{"formula": "Al in place of Zr paired with a vacancy of O at the 180° domain wall on (010) in polar orthorhombic (Pca21) ZrO2", "case": "with the tetragonal pattern kept and the polar layers in register, charge +1, defect at (0, 0, 0) and (0.25, -0.25, -0.25) of the non-polar parent's cell, 3-fold O site, one defect per 54 Å² of wall", "xc": "r²SCAN+rVV10", "distance from Al to its nearest bonded neighbour at the lowest-energy domain-wall site [Å]": 1.77, "AIM charge of Al (Bader partitioning) at its optimal site at the domain wall [e]": 2.56, "shortest bond distance around Al in the more stable domain [Å]": 1.81, "Bader atomic charge of Al in the domain where it is most stable [e]": 2.59}